SevenNet-0 (machine-learned potential) predicts that Ge$_2$Nb$_3$SiTi$_3$ (P-62m) has an elastic constant C44 of 30.32 GPa, a Poisson's ratio (Hill average) of 0.396, a longitudinal speed of sound in a polycrystal of 5.298 km/s, a transverse speed of sound in a polycrystal of 2.199 km/s and an elastic Debye temperature of 290.6 K.
PET-OMat-S (machine-learned potential) gives InCo2FeN (#123) an elastic constant C44 of 80.51 GPa, a Poisson's ratio (Hill average) of 0.246, a longitudinal speed of sound in a polycrystal of 5.431 km/s, a transverse speed of sound in a polycrystal of 3.150 km/s and an elastic Debye temperature of 462.0 K.
SevenNet-0 (machine-learned potential) predicts that PdSr$_5$ (P4/mmm) has an elastic constant C44 of 5.03 GPa, a Poisson's ratio (Hill average) of 0.319, a longitudinal speed of sound in a polycrystal of 2.703 km/s, a transverse speed of sound in a polycrystal of 1.393 km/s and an elastic Debye temperature of 131.8 K.
PET-OMAD-S (machine-learned potential) gives AlC$_6$Si$_5$Ti$_{12}$ (P-62m) an elastic constant C44 of 141.7 GPa, a Poisson's ratio (Hill average) of 0.205, a longitudinal speed of sound in a polycrystal of 8.396 km/s, a transverse speed of sound in a polycrystal of 5.114 km/s and an elastic Debye temperature of 720.2 K.
PBEsol predicts that CsKMoBr6 (F-43m) has an elastic constant C44 of 8.66 GPa, a largest spin moment on one atom of 1.389 μB, a Poisson's ratio (Hill average) of 0.303, a longitudinal speed of sound in a polycrystal of 2.225 km/s, a transverse speed of sound in a polycrystal of 1.182 km/s and an elastic Debye temperature of 124.3 K.
MACE-MPA-0 (machine-learned potential) gives Cu$_8$Ru (I4/mmm) an elastic constant C44 of 88.76 GPa, a Poisson's ratio (Hill average) of 0.339, a longitudinal speed of sound in a polycrystal of 4.847 km/s, a transverse speed of sound in a polycrystal of 2.394 km/s and an elastic Debye temperature of 346.6 K.
PET-OMat-S (machine-learned potential) gives AlGa$_6$Mg (P4/mmm) an elastic constant C44 of 5.61 GPa, a Poisson's ratio (Hill average) of 0.425, a longitudinal speed of sound in a polycrystal of 3.280 km/s, a transverse speed of sound in a polycrystal of 1.186 km/s and an elastic Debye temperature of 151.6 K.
PET-OMAD-S+D3(BJ) (machine-learned potential) gives ordered Ga$_{0.5}$Al$_{0.5}$Se (P-6m2) an elastic constant C44 of 14.27 GPa and a Poisson's ratio (Hill average) of 0.253.
PET-OMAD-S (machine-learned potential) gives Hg$_2$S$_4$Se$_3$Zn$_5$ (R3m) an elastic constant C44 of 21.74 GPa, a Poisson's ratio (Hill average) of 0.328, a longitudinal speed of sound in a polycrystal of 4.048 km/s, a transverse speed of sound in a polycrystal of 2.046 km/s and an elastic Debye temperature of 243.1 K.
SevenNet-l3i5 (machine-learned potential) gives AgAl$_3$Cu$_3$ (R3m) an elastic constant C44 of 36.38 GPa, a Poisson's ratio (Hill average) of 0.374, a longitudinal speed of sound in a polycrystal of 5.171 km/s, a transverse speed of sound in a polycrystal of 2.322 km/s and an elastic Debye temperature of 321.1 K.
MACE-MPA-0 (machine-learned potential) predicts that InLaO$_6$Pt (P312) has an elastic constant C44 of 37.30 GPa, a Poisson's ratio (Hill average) of 0.359, a longitudinal speed of sound in a polycrystal of 4.612 km/s, a transverse speed of sound in a polycrystal of 2.161 km/s and an elastic Debye temperature of 295.5 K.
PET-OMat-S (machine-learned potential) predicts that WBO4 (I-4) (remark: doubtful: it relaxed to a cell whose proportions differ from the given one's by over 8%) has an elastic constant C44 of 11.65 GPa, a Poisson's ratio (Hill average) of 0.149, a longitudinal speed of sound in a polycrystal of 3.088 km/s, a transverse speed of sound in a polycrystal of 1.982 km/s and an elastic Debye temperature of 258.7 K.
MACE-MPA-0 (machine-learned potential) gives CrPV (P-62m) an elastic constant C44 of 125.7 GPa, a Poisson's ratio (Hill average) of 0.290, a longitudinal speed of sound in a polycrystal of 7.317 km/s, a transverse speed of sound in a polycrystal of 3.981 km/s and an elastic Debye temperature of 581.5 K.
MACE-MPA-0 (machine-learned potential) gives MoN$_4$V$_2$Zr (P-6m2) an elastic constant C44 of 138.3 GPa, a Poisson's ratio (Hill average) of 0.313, a longitudinal speed of sound in a polycrystal of 8.835 km/s, a transverse speed of sound in a polycrystal of 4.608 km/s and an elastic Debye temperature of 710.5 K.
MACE-MPA-0 (machine-learned potential) predicts that Cu$_2$FeGaSe$_4$ (I-42m) has an elastic constant C44 of 29.40 GPa, a Poisson's ratio (Hill average) of 0.344, a longitudinal speed of sound in a polycrystal of 4.130 km/s, a transverse speed of sound in a polycrystal of 2.015 km/s and an elastic Debye temperature of 239.9 K.
MACE-MPA-0 (machine-learned potential) gives Ti3Co2NiSi3 (P3m1) an elastic constant C44 of 48.84 GPa, a Poisson's ratio (Hill average) of 0.355, a longitudinal speed of sound in a polycrystal of 6.317 km/s, a transverse speed of sound in a polycrystal of 2.996 km/s and an elastic Debye temperature of 411.6 K.
PET-OMAD-S (machine-learned potential) predicts that Ge$_{12}$SiSn (R3m) has an elastic constant C44 of 31.01 GPa, a Poisson's ratio (Hill average) of 0.256, a Vickers hardness (empirical estimate) of 5.414 GPa, a longitudinal speed of sound in a polycrystal of 4.593 km/s, a transverse speed of sound in a polycrystal of 2.632 km/s and an elastic Debye temperature of 304.6 K.
GFN1-xTB (tight binding) gives CdPb$_5$SeTe$_5$ (P3m1) an elastic constant C44 of 37.60 GPa, a Poisson's ratio (Hill average) of 0.357, a longitudinal speed of sound in a polycrystal of 3.536 km/s, a transverse speed of sound in a polycrystal of 1.665 km/s and an elastic Debye temperature of 181.0 K.
SevenNet-l3i5 (machine-learned potential) predicts that FO$_3$ScSr$_2$ (P4/nmm) has an elastic constant C44 of 31.22 GPa, a Poisson's ratio (Hill average) of 0.307, a longitudinal speed of sound in a polycrystal of 5.814 km/s, a transverse speed of sound in a polycrystal of 3.071 km/s and an elastic Debye temperature of 409.4 K.
PET-MAD-S 1.6 (machine-learned potential) predicts that Cs$_3$F$_6$Rh (R-3) has an elastic constant C44 of 15.61 GPa, a Poisson's ratio (Hill average) of 0.380, a longitudinal speed of sound in a polycrystal of 3.132 km/s, a transverse speed of sound in a polycrystal of 1.376 km/s and an elastic Debye temperature of 167.0 K.
PET-OMAD-S (machine-learned potential) predicts that CHfIn$_2$ (P6$_3$/mmc) (remark: doubtful: it relaxed to a cell whose proportions differ from the given one's by over 8%) has an elastic constant C44 of 48.20 GPa, a Poisson's ratio (Hill average) of 0.299, a longitudinal speed of sound in a polycrystal of 4.083 km/s, a transverse speed of sound in a polycrystal of 2.188 km/s and an elastic Debye temperature of 276.8 K.
MACE-MPA-0 (machine-learned potential) predicts that Cr$_8$Ni (I4/mmm) has an elastic constant C44 of 84.63 GPa, a Poisson's ratio (Hill average) of 0.270, a longitudinal speed of sound in a polycrystal of 6.268 km/s, a transverse speed of sound in a polycrystal of 3.521 km/s and an elastic Debye temperature of 513.8 K.
PET-MAD-S 1.6 (machine-learned potential) gives Cd3HgSe4 (R3m) an elastic constant C44 of 12.43 GPa, a Poisson's ratio (Hill average) of 0.363, a longitudinal speed of sound in a polycrystal of 3.318 km/s, a transverse speed of sound in a polycrystal of 1.540 km/s and an elastic Debye temperature of 167.9 K.
SevenNet-l3i5 (machine-learned potential) predicts that F$_6$Rb$_3$Sb (R3) has an elastic constant C44 of 10.26 GPa, a Poisson's ratio (Hill average) of 0.334, a longitudinal speed of sound in a polycrystal of 3.227 km/s, a transverse speed of sound in a polycrystal of 1.611 km/s and an elastic Debye temperature of 192.0 K.
PET-OMat-S (machine-learned potential) predicts that Cu$_8$W (I4/mmm) has an elastic constant C44 of 97.87 GPa, a Poisson's ratio (Hill average) of 0.373, a longitudinal speed of sound in a polycrystal of 4.610 km/s, a transverse speed of sound in a polycrystal of 2.076 km/s and an elastic Debye temperature of 301.1 K.
PET-OMat-S (machine-learned potential) predicts that C$_5$TiV$_4$ (R-3m) has an elastic constant C44 of 216.1 GPa, a Poisson's ratio (Hill average) of 0.217, a longitudinal speed of sound in a polycrystal of 9.953 km/s, a transverse speed of sound in a polycrystal of 5.983 km/s and an elastic Debye temperature of 939.9 K.
PET-OMat-S (machine-learned potential) predicts that TiMnPt2 (P4/mmm) has an elastic constant C44 of 137.7 GPa, a Poisson's ratio (Hill average) of 0.247, a longitudinal speed of sound in a polycrystal of 4.838 km/s, a transverse speed of sound in a polycrystal of 2.804 km/s and an elastic Debye temperature of 382.1 K.
Stillinger-Weber (force field) gives ordered Cd$_{0.2}$Hg$_{0.4}$Zn$_{0.4}$S (R3m) an elastic constant C44 of 26.41 GPa, a Poisson's ratio (Hill average) of 0.329, a longitudinal speed of sound in a polycrystal of 4.582 km/s, a transverse speed of sound in a polycrystal of 2.314 km/s and an elastic Debye temperature of 272.4 K.
EAM (force field) predicts that AlCuNi$_2$ (P4/mmm) (remark: doubtful: it relaxed to a cell whose proportions differ from the given one's by over 8%) has an elastic constant C44 of 48.59 GPa, a Poisson's ratio (Hill average) of 0.289, a longitudinal speed of sound in a polycrystal of 3.932 km/s, a transverse speed of sound in a polycrystal of 2.143 km/s and an elastic Debye temperature of 306.9 K.
PET-OMat-S (machine-learned potential) gives Mg3HgAu2 (P4/mmm) (on the lattice of Mg3IrAu2) an elastic constant C44 of 64.13 GPa, a Poisson's ratio (Hill average) of 0.359, a longitudinal speed of sound in a polycrystal of 3.873 km/s, a transverse speed of sound in a polycrystal of 1.818 km/s and an elastic Debye temperature of 237.0 K.
SevenNet-0 (machine-learned potential) predicts that EuMgBi2 (I4/mmm) has an elastic constant C44 of 7.99 GPa, a Poisson's ratio (Hill average) of 0.309, a longitudinal speed of sound in a polycrystal of 2.191 km/s, a transverse speed of sound in a polycrystal of 1.152 km/s and an elastic Debye temperature of 122.5 K.
EAM (force field) gives Cu$_7$W$_6$ (R-3m) an elastic constant C44 of 66.55 GPa, a Poisson's ratio (Hill average) of 0.322, a longitudinal speed of sound in a polycrystal of 4.754 km/s, a transverse speed of sound in a polycrystal of 2.434 km/s and an elastic Debye temperature of 338.3 K.